Simulation summary

Q: What does rMGGAC give for Pb4CdS5 [I4]?
A: The hole mass (harmonic mean over directions) is 0.396 m_e.

Task: estimate the mTASK result for BeHgSi₂As₄ [I-4].
Answer: mean electron effective mass 0.31 m_e

Q: What does DFT-HSE06 give for SrPtF₆ [Fm-3m] (+4.5% biaxial strain in the (001) plane)?
A: The computed band gap is 4.74 eV.

Q: What does SCAN give for RbMnS₂ [I-4m2] (remark: not the ground state)?
A: The net magnetic moment is 1.00 μB/atom.

Task: estimate the MACE-MPA-0 (machine-learned potential) result for PtZn₇Ni [Fmm2].
Answer: lowest optical phonon at the zone centre (negative if imaginary) 81.54 cm⁻¹

Q: What does DFT-r2SCAN give for Ti₃Ru₂Fe [P4/mmm] (at 12 GPa)?
A: The lattice constant a is 2.984 Å, the lattice constant c is 8.932 Å, the density is 8.385 g/cm³, the mean distance to the nearest neighbour is 2.573 Å, the shortest distance from Ru to its first shell of neighbours is 2.598 Å and the longest distance from Ru to its first shell of neighbours is 2.603 Å.

Task: estimate the DFT-PBEsol result for Hf₃Fe [Cmcm] (+3% biaxial strain in the (001) plane).
Answer: volume 19.1 Å³/atom

Q: What does rev-vdW-DF2 give for GePb8C3 [P3m1] (+1% biaxial strain in the (0001) plane)?
A: The volume is 26.9 Å³/atom.

Q: What does DD-RSH-CAM give for C₅H₈F₄N₂O [C2/c]?
A: The computed smallest direct gap is 10.05 eV.

As measured, ZnS (β (cubic)) has a band gap of 3.6 eV (direct).
Task: estimate the HISS result for 15R-zinc sulfide.
Answer: computed band gap 3.95 eV

Task: estimate the WC result for Cu₃AsS₄ [Pc].
Answer: density of states within about 0.4 eV of the Fermi level 0.619 states/eV per atom

Task: estimate the DFT-r2SCAN result for Al₂CuAgO₄ [P-6m2] (remark: doubtful).
Answer: hole mass (harmonic mean over directions) 6.457 m_e